Computed values

## Ga2CdAsPO7 in R3
SevenNet-0+D3(BJ) (machine-learned potential) results
V/N: 14.7 Å³ per atom

## MoZr2Ge2 in P4/mbm
SG4 results
V/N: 17.4 Å³ per atom